First-principles data

- Ga₃Se₂S in Cm, No. 8, freestanding sheet, 2-layer slab: vdW-DF-C09 (remark: doubtful) IP 5.67 eV
- Al2PAs in P-3m1, Be substituting for Al (site 2 of 5), 1 in 24: PBE cell parameter a 3.681 angstrom, lattice constant c 23.52 angstrom, average distance from the impurity site to the 8 nearest atoms 2.553 angstrom, relative change in volume per atom -0.813 %
- HfMoCN in P3m1, No. 156, (112̄0) surface plane, film thickness 8.9 Å: PBEsol calculated energy gap 0.00 eV
- TaW₂MoS₈ in Pmm2, No. 25, niobium dopant on a tungsten site (NbW) (site 1 of 2), x_Nb = 25%: r2SCAN+rVV10 average DOS within approximately ±0.4 eV of the Fermi level 0.306 states/eV per atom